Calculated properties

r2SCAN+rVV10 on r2SCAN geometries predicts that cleavage fracture on a (001) plane decorated with Ge_Si substitutional defects in molybdenum disilicide (MoSi2) (space group I4/mmm, tetragonal) (C11b structure, 2.44 Ge per nm² or 1 per 4 primitive cells of the plane, neutral cell, cut between atomic planes 1.33 Å apart, with Si outermost on both sides) (remark: not checked against measurements) has a change in the rigid work of separation per Ge atom (from the pure crystal's) of -0.74 eV, a peak traction (in rigid separation, estimated at r2SCAN's peak opening) of 34.6 GPa and a relative change in the peak traction (from the pure crystal's, estimated at r2SCAN's peak opening) of -4.7 %.